DFT results

Task: estimate the rev-vdW-DF2 result for cyclic C(CH$_{2}$CH$_{3}$)(SiI$_{2}$)CHCHCHCH adsorbed on Si-terminated CoSi$_{2}$(111) (remark: some starts fell apart, so it may be short-lived).
Answer: shortest interfacial Si–Co bond, adsorbate Si to surface Co 2.24 Å, nearest-neighbor distance from adsorbate Si to surface Si 2.83 Å, shortest interfacial I–Si bond, adsorbate I to surface Si 2.87 Å, shortest interfacial C–Co bond, adsorbate C to surface Co 2.15 Å, shortest interfacial C–Si bond, adsorbate C to surface Si 1.93 Å and length of the longest C-C bond within the adsorbed species 1.55 Å

Task: estimate the rev-vdW-DF2 result for SiHF$_{2}$* on Co/Si-terminated CoSi(100).
Answer: shortest interfacial Si–Co bond, adsorbate Si to surface Co 2.22 Å, nearest-neighbor distance from adsorbate Si to surface Si 2.73 Å, shortest interfacial H–Co bond, adsorbate H to surface Co 1.57 Å, internal F-Si bond length of the adsorbate 1.62 Å and internal Si-H bond length of the adsorbate 1.75 Å